| Formula | Theory | Remark | Result |
|---|---|---|---|
| dissociation step *CCHCC → *CHCC + *C on the (0001) facet of Ru | r²SCAN+rVV10//rev-vdW-DF2 | the same calculation in rev-vdW-DF2 missed its lab check | energy barrier for the surface reaction from the adsorbed initial state 1.12 eV |
| scission of surface-bound CH3OH into surface-bound CH3 and OH on Mo(321) | optB88-vdW//rev-vdW-DF2 | the same calculation in rev-vdW-DF2 missed its lab check | energy barrier for the surface reaction from the adsorbed initial state 0.72 eV; ETS relative to the gas-phase reactant -0.32 eV |